compound	symmetry	case	method	remark	result
α-cristobalite SiO2(101) with 4.9 single Si-OH groups per nm²	-	reaction O-Si(nPr)Cl2* + H2O → O-Si(nPr)Cl(OH)* + HCl (co-reactant's ligand exchange; following O-H* + Si(nPr)Cl3 → O-Si(nPr)Cl2* + HCl; the grafted Si is bonded to one O of the surface), 1.63 nm² supercell	HSE06-D3(BJ)//r²SCAN+rVV10	not checked against measurements	adsorption energy before reaction (negative if bound) -0.57 eV; reaction energy (from the separated reactants to the separated products) -0.24 eV; reaction energy (from the separated reactants to the separated products, at the best site found) -0.27 eV; reaction energy (from the separated reactants to the adsorbed products, before desorption) -0.76 eV; desorption energy of the gaseous product 0.51 eV
clean Cu(111) surface	-	reaction C2H3O2* + H2 → AcOH + H* at a full inhibitor layer of acetic acid (bound by AcOH → C2H3O2* + ½ H2; 6.7 per nm²), surface cell area 1.48 nm²	r²SCAN+rVV10	this method missed its lab check on layers' densities and losses; a higher saddle may lie on the way; other bonds change too	activation barrier (from the adsorbed state) 0.73 eV; transition-state energy (relative to the separated reactants) 0.69 eV
amorphous In2O3 (a-In2O3)	-	In atom (bonded to 6 O at 2.09 to 2.36 Å), quenched sample no. 1, free of defects	r2SCAN	such values missed their lab check, which had only other elements; a learned potential made the glass; the sign means little, as η is near 1	quadrupole coupling C_Q of ¹¹⁵In -159 MHz; field-gradient asymmetry η 0.94
Ta3N5	Cmcm	interstitial Mg	DD-RSH-CAM	-	distance from the Mg atom to its nearest neighbour, N (charge +2) 2.24 Å
bare Pnma-NiSi(010) (shortest cell edge along b)	-	surface Ni atom (bonded to 6 Si, and to Zn of the adsorbate; 1.3 Å below the adsorbate-free surface's top heavy atom) beside reacted ZnMe2 (split into CH3Zn (on Ni and Si) and CH3 (on Si)), areal coverage of 0.89 per square nanometer	RPBE ΔSCF on r²SCAN+rVV10 geometries	its lab check passed, but had no case like this; the thin slab distorts; the surface is metastable, as it has a lower form; its calibration, in a metal, may not carry over; other products may be lower	core-level Ni 2p3/2 binding energy (from the Fermi level, calibrated to one measured line) 853.24 eV
the reaction CH2CH* + O* → CH2C* + OH* on Co(0001)	-	-	harmonic transition-state theory on rev-vdW-DF2	this method missed its lab check on barriers	log10 of the forward rate constant in s⁻¹ (200 °C, per site at unit coverages) 3.4; log10 of the forward rate constant in s⁻¹ (300 °C, per site at unit coverages) 5.2; log10 of the forward rate constant in s⁻¹ (400 °C, per site at unit coverages) 6.4; log10 of the backward rate constant in s⁻¹ (300 °C, per site at unit coverages) 5.0
CHC(C)C(a) → CCC(a) + CH(a) on the ruthenium (10-15) surface	-	-	optB88-vdW//rev-vdW-DF2	the same calculation in rev-vdW-DF2 missed its lab check	activation barrier from the adsorbed reactant 0.61 eV
amorphous In-Ga-Zn-O (In:Ga:Zn = 3:1:1)	-	O atom (bonded to 2 In and 1 Zn; 3.83 Å from the defect) at an O vacancy (charge +2; the missing O was bonded to 4 In; nearest metals In at 2.4 Å, Ga at 2.4 Å, In at 2.6 Å, In at 2.7 Å and In at 2.7 Å)	HSE06 on r²SCAN geometries	such values missed their lab check; a learned potential made the glass; the structure isn't a minimum in HSE06	quadrupole coupling C_Q of ¹⁷O 5.33 MHz